First-principles data

Crystal; Functional; Remark; Result
bare monoclinic HfO2(001); HSE06//r2SCAN+rVV10; "the surface is metastable, as it has a lower form; a thin slab's edges, which may be those of its other face"; "VBM energy with respect to the vacuum level -8.09 eV; conduction band minimum relative to the vacuum level -2.76 eV"
α-cristobalite SiO2(101) with 4.9 single silanols per nm²; r2SCAN+rVV10; a thin slab's edges, which may be those of its other face; "VBM energy with respect to the vacuum level -8.31 eV; conduction band minimum relative to the vacuum level -1.59 eV"
bare InAs(110); HSE06+D3(BJ)//r2SCAN+rVV10; a thin slab's edges, which may be those of its other face; "valence band maximum relative to the vacuum level -5.23 eV; conduction band minimum relative to the vacuum level -3.97 eV"
GaAs(100)-(2×2), ending in As-S pairs; HSE06//r2SCAN+rVV10; a thin slab's edges, which may be those of its other face; "VBM energy with respect to the vacuum level -5.72 eV; conduction band minimum relative to the vacuum level -4.05 eV"
chlorinated α-Al2O3(0001), with 5.1 terminal Cl and 5.1 bridging OH per nm²; r2SCAN+rVV10; a thin slab's edges, which may be those of its other face; "VBM energy with respect to the vacuum level -8.77 eV; conduction band minimum relative to the vacuum level -2.81 eV"
free-standing monolayer WSe2 (2H) under 2% biaxial tension; dielectric-dependent range-separated hybrid r2SCAN; such values missed their lab check; absolute VBM energy (vacuum level = 0) -5.84 eV
free-standing monolayer WS2 (2H) under 2% biaxial tension; r2SCAN+rVV10+SOC; such values missed their lab check; absolute VBM energy (vacuum level = 0) -5.79 eV
fluorinated rutile GeO2(110), with 5.6 terminal F and 5.6 bridging F per nm²; HSE06//r2SCAN+rVV10; a thin slab's edges, which may be those of its other face; "VBM energy with respect to the vacuum level -10.75 eV; conduction band minimum relative to the vacuum level -6.68 eV"